{"compound": "monoclinic zirconium dioxide", "space_group": "P21/c", "system": "Ag on the Zr site (Ag_Zr), charge +2, spin 1/2, about C1 symmetry, nucleus: O with 3 Zr at 2.07 to 2.13 Å, 2.67 Å from the atom with the most spin", "method": "PBEsol on HSE06 geometries", "remark": "a lower, rearranged state exists", "isotropic ¹⁷O HFCC [MHz]": -6.01, "¹⁷O anisotropic HFCC A_aniso (A∥ = A_iso + 2A_aniso) [MHz]": -15.8, "Voronoi spin population of the atom [electrons]": 0.102}
{"compound": "PtAl2", "space_group": "Fm-3m", "system": "Au migration by the vacancy mechanism, on Al's site, paired with a vacancy of Al", "method": "DFT-r2SCAN", "remark": "not checked against measurements; an upper bound; activation energies built on it missed their lab check", "migration barrier in all three dimensions [eV]": 0.93, "highest saddle-point energy for solute jumps, relative to the most stable solute–vacancy pair [eV]": 0.67}
{"compound": "amorphous GaF3", "system": "reaction Ga(PMe3)2* + 3 F* → Ga vacancy + GaF3(PMe3)2(g) at a top Ga atom (originally bonded to 5 F), 1.39 nm² cell", "method": "RPBE//r²SCAN+rVV10", "remark": "not checked against measurements; one site of one small amorphous model", "desorption energy (E_des) of the etch product [eV]": 1.23}
{"compound": "niobium disilicide", "space_group": "P6222", "system": "neutral Nb monovacancy (V_Nb), rich limits set by the pure elements or spontaneous vacancies, ignoring other compounds", "method": "optB86b-vdW on r²SCAN geometries", "remark": "not checked against measurements", "defect formation energy (Nb-rich) [eV]": 3.65, "defect formation energy (Si-rich) [eV]": 2.05}
{"compound": "amorphous ZrO2 on amorphous Al2O3", "system": "O atom (bonded to 3 Al at 1.75 to 1.87 Å; 3.7 Å from the defect's centre; 1.7 Å into the amorphous Al2O3 from the interface) at an O vacancy (charge 0; 3.0 Å into the amorphous Al2O3 from the interface) in a stack", "method": "HSE06 ΔSCF", "remark": "atoms' shifts narrowly missed their lab check; one small model of the interface", "O 1s core-level shift relative to the same atom in the defect-free structure [eV]": -0.05}
{"compound": "wurtzite AlN", "space_group": "P63mc", "system": "Mg on Al's site next to a vacancy of Al, net spin 2 μB at charge +2 and 1 μB at charge +1, in a metastable form at charge +1", "method": "DFT-r2SCAN", "remark": "the same atoms are lower as another defect; one charge is never the lowest (negative U); this method missed its lab check", "(+2/+1) thermodynamic transition level above the valence band edge [eV]": 0.28, "(+2/+1) thermodynamic transition level below the conduction band edge [eV]": 4.63}
{"compound": "the aqueous cleavage of the Si-Si bond of Si(SiH3)(OH)2-SiH3 (a cluster model of silicon) by F⁻", "system": "no further explicit waters, etchant at 1 mol/L, associative path", "method": "PBE0-D3(BJ)/SMD//B3LYP-D4", "remark": "this method missed its lab check; with so few waters the separated reactants lie too high, so the etchant seems too reactive", "Gibbs free energy of the product complex relative to the separated reactants at 25 °C [kJ/mol]": -123.3}
{"compound": "ScCp3 adsorbed on Al/Sc-terminated Al3Sc(111) precovered with 2.5 (Cp) per nm²", "system": "2.03 nm² cell", "method": "rev-vdW-DF2", "remark": "this method missed its lab check on clean surfaces; the surface itself rearranges; an adsorbed state may be short-lived", "adsorption energy, with more negative values meaning stronger binding [eV]": -0.95, "change in adsorption energy relative to the clean surface (positive = weaker binding) [eV]": 0.53}
{"compound": "cubic indium(III) oxide", "system": "pair made of N on the O site and H in an interstitial position (N_O–H_i), net spin 1 μB at charge +1 and 0 μB at charge 0, in a metastable form at charge +1", "method": "DFT-r2SCAN", "remark": "one charge is never the lowest (negative U); the host also self-traps holes; from an extrapolated curve; such barriers missed their lab check, and real ones can be far lower", "ΔEb for hole capture, q = 0 (classical, from potential energy curves along the configuration coordinate) [eV]": 0.03, "activation barrier for capture of a hole at charge 0, Marcus model [eV]": 0.05}
{"compound": "ZnO (P63mc) with I on 1.39% of the O sites (5.9×10²⁰ cm⁻³)", "system": "periodic array of neutral dopants, at the undoped r2SCAN lattice", "method": "DFT-r2SCAN", "remark": "not checked against measurements", "direction-averaged linear strain of the lattice at zero stress [%]": 0.464, "relative change in lattice parameter c on relaxing the cell [%]": 0.522, "basal-plane strain upon cell relaxation [%]": 0.435, "fractional lattice constant change divided by dopant number density [Å^3]": 7.89, "computed lattice-strain component of ΔEg upon doping [eV]": -0.022}
{"compound": "Zr(NMe2)4 adsorbed on 4H-SiC(0001), with one H on each top Si atom", "system": "coverage 1.02 per nm², intact", "method": "RPBE-D3//r²SCAN+rVV10", "remark": "not checked against measurements", "Ead (negative values indicate attraction to the surface) [eV]": -0.69}
{"compound": "*IrF3 → *IrF2 + *F over Ir(100)", "method": "rev-vdW-DF2", "remark": "this method puts whole depositions too far uphill", "reaction energy with each species adsorbed separately [eV]": -0.53}
{"compound": "perovskite PbTiO3 with 4 Ti replaced by Zr in a supercell of 8 formula units", "system": "one quasi-random cell, stress-free, space group Cc", "method": "HSE06 on r²SCAN+rVV10 geometries", "remark": "not checked against measurements", "computed energy band gap [eV]": 3.8}
{"compound": "one added water molecule (whole or as two hydroxyls) in amorphous In-Ga-Zn oxide (In:Ga:Zn = 1:1:4)", "system": "at a site beside a void where it rests at charge 0 as two hydroxyls, with O bonded to Zn at 2.06 Å, Zn at 2.14 Å, In at 2.20 Å, and O bonded to Zn at 2.06 Å, In at 2.20 Å", "method": "DD-PBE0", "remark": "a learned potential made the glass; not checked against measurements, and a related check on crystals missed; one site in one model; includes a lasting rearrangement of the glass", "energy difference ΔE (two hydroxyls minus intact molecule) [eV]": -1.37}
{"compound": "the aqueous cleavage of the Si-C bond of Si(OH)F2-CH3 (a cluster model of a low-k organosilicate) by two HF", "system": "3 further explicit waters, etchant at 1 mol/L, its parts already together, associative path", "method": "PBE0-D3(BJ)/SMD//B3LYP-D4", "remark": "this method missed its lab check; a structure keeps a stray imaginary mode", "Gibbs energy of the first transition state relative to the separated reactants (2 Si-F bonds form and 3 H transfers, 25 °C) [kJ/mol]": 145.6}
{"compound": "zinc-blende Si0.5Ge0.5", "system": "Co on the Si site (Co_Si), an ordered alloy, charge -2, spin 3/2, about Td symmetry, nucleus: Co with 4 Ge at 2.36 Å, part of the defect and with the most spin", "method": "DD-PBE0 on HSE06 geometries", "Voronoi spin population of the atom [electrons]": 2.104}
{"compound": "H-decorated V_O near the interface between amorphous HfO2 and monolayer MoS2", "system": "1.1 Å into the amorphous HfO2 from interface 1", "method": "HSE06+D3(BJ)", "remark": "one site in one model; its depth differs with its charge", "net magnetic moment (spin only) in charge state -2 [μB]": 1, "length of the shortest bond formed by the H atom, with Mo, charge state -2 [Å]": 1.881, "IAO charge of the H atom, charge state -2 [e]": -0.17, "largest atomic Hirshfeld spin population, on Mo, charge state -2 [μB]": 0.73}
{"compound": "c-boron nitride", "system": "Cr on the B site (Cr_B), charge -1, spin 2, about Cs symmetry, nucleus: B with 4 N at 1.51 to 1.59 Å, 2.58 Å from the atom with the most spin, mean of 4 alike", "method": "PBEsol on HSE06 geometries", "a_iso(¹¹B) [MHz]": 3.28, "A_dip(¹¹B) (A∥ = A_iso + 2A_dip) [MHz]": 1.16, "nuclear quadrupole coupling constant of ¹¹B [MHz]": -0.46, "Voronoi spin population of the atom [electrons]": 0.025}
{"compound": "In dangling bond (backed by two As and two O) with Si in place of the In near the interface of Al2O3 on In-terminated InAs(001)", "system": "1.0 Å into the InAs from interface 1, the upper cation-terminated (001) face of InAs against Al2O3", "method": "DFT-HSE06", "remark": "one site in one model; one charge is only metastable; this method missed its lab check", "+2/+1 trap level above the InAs valence band edge [eV]": 1.09}
{"compound": "step H2O* → OH* + H* on DMBD-precovered Ru(0001) (1.3 DMBD/nm²)", "system": "1.59 nm² cell, dmbd: 2,3-dimethylbutadiene", "method": "rev-vdW-DF2", "remark": "this method missed its lab check on clean surfaces' barriers; any barrier to entering the layer is left out", "TS energy vs. gas-phase reactant [eV]": 0.10}
{"compound": "a-InGaZnO (In:Ga:Zn = 2:1:3)", "system": "O atom (neighbours Zn at 1.94 Å (which has 3 O), Zn at 1.97 Å (3 O), Zn at 2.01 Å (4 O), Zn at 2.06 Å (4 O); 3.24 Å from the defect) at an O vacancy (charge 0; the missing O was bonded to 2 In and 2 Zn; nearest metals In at 1.3 Å, Zn at 2.1 Å, In at 2.4 Å, Zn at 3.1 Å and Zn at 3.1 Å)", "method": "HSE06 on r²SCAN geometries", "remark": "such values missed their lab check; a learned potential made the glass", "¹⁷O C_Q [MHz]": -3.07, "quadrupolar asymmetry parameter ηQ": 0.34}
{"compound": "amorphous ternary oxide containing indium and gallium in a mole ratio of 1 to 2", "system": "O atom (bonded to 1 In and 2 Ga; 3.69 Å from the defect) at an O vacancy holding two H (charge +2; as one H on metal and a hydroxyl; the missing O was bonded to 2 In and 1 Ga; nearest metals Ga at 1.9 Å, In at 2.3 Å, In at 2.4 Å, In at 3.4 Å and Ga at 3.5 Å)", "method": "LAK on r²SCAN geometries", "remark": "such values missed their lab check; a learned potential made the glass; includes a lasting rearrangement of the glass", "¹⁷O C_Q [MHz]": 5.49}
{"compound": "clean Rh(111)", "system": "C atom (bonded to 3 H, and to 3 Rh of the surface) of intact adsorbed CH3, coverage 1.01 per nm²", "method": "r²SCAN on r²SCAN+rVV10 geometries", "ground-state q_Bader(C) [e]": -0.41, "final-state Bader charge of C, including the core-hole charge [e]": -1.15, "change in adsorbate Bader electron population from the ground state to the core-hole state (overestimates electron transfer)": 0.71}
{"compound": "asymmetric Σ17 61.9° (1 -5 5)/(-7 -1 1) GB in fluorite-type CoSi2 with interstitial C", "system": "site ranked 97 of 107 from the most stable by a learned potential, 0.99 solute atoms per nm²", "method": "RPBE", "remark": "not checked against measurements", "segregation energy relative to the most stable site in bulk CoSi2 (negative if bound) [eV]": 1.18}